Calculated properties

NiSi [Pmmn] (+2.4% biaxial strain in the (100) plane, other dimensions held) was studied in SCAN, where its density of states N(E) averaged over approximately E$_F$ ± 0.2 eV equals 0.269 states/eV per atom and its mean Fermi speed equals 5.959 10⁵ m/s.
Within WC, WMo$_2$CrN$_4$ [P3m1, No. 156] (ε$_{biax}$ = -1.5% in the (0001) plane, all other strains zero) (remark: doubtful) is found to have a density of states N(E) averaged over approximately E$_F$ ± 0.2 eV of 0.452 states/eV per atom.
CdPb [P-6m2, No. 187] was studied in DFT-PBEsol, where its density of states N(E) averaged over approximately E$_F$ ± 0.2 eV equals 0.453 states/eV per atom.
WSiC2 [P3m1] (-2.4% biaxial strain in the (10-10) plane) was studied in DFT-PBE, where its density of states N(E) averaged over approximately E$_F$ ± 0.2 eV equals 0.359 states/eV per atom, its strain energy equals 20.86 meV atom⁻¹ and its ⟨σ$_∥$⟩ (tension positive) equals -11.75 GPa.
TiTaSiGe [Pmmm, No. 47] (+2% [100] uniaxial strain, lateral dimensions fixed) was studied in AM05, where its density of states N(E) averaged over approximately E$_F$ ± 0.2 eV equals 0.509 states/eV per atom.
HfMoSi$_2$C$_4$ [P3m1, No. 156] was studied in DFT-r2SCAN (remark: doubtful), where its density of states N(E) averaged over approximately E$_F$ ± 0.2 eV equals 0.235 states/eV per atom.
NbSiC2 [R3m] (+6.75% shear strain between [1-100] and [11-20]) was studied in DFT-PBEsol, where its density of states N(E) averaged over approximately E$_F$ ± 0.2 eV equals 0.468 states/eV per atom and its mean Fermi speed equals 3.367 10⁵ m/s.
Al$_2$TeS [Fmmm, No. 69] was studied in DFT (LDA), where its density of states N(E) averaged over approximately E$_F$ ± 0.2 eV equals 0.109 states/eV per atom.
Within PBE+SOC, TaNbC$_2$ [P-3m1, No. 164] (in the TaMoC$_2$ lattice) is found to have a density of states N(E) averaged over approximately E$_F$ ± 0.2 eV of 0.682 states/eV per atom and a mean Fermi speed of 3.614 10⁵ m/s.
ScV$_2$CoH$_6$ [Amm2, No. 38] was studied in DFT (LDA), where its density of states N(E) averaged over approximately E$_F$ ± 0.2 eV equals 0.503 states/eV per atom.
Within RPBE, W7Ta [C2/m] is found to have a density of states N(E) averaged over approximately E$_F$ ± 0.2 eV of 0.390 states/eV per atom.
cubic perovskite PbMoO$_3$ [Pm-3m, No. 221] (in the BaMoO$_3$ lattice) was studied in PBE+SOC, where its density of states N(E) averaged over approximately E$_F$ ± 0.2 eV equals 0.475 states/eV per atom.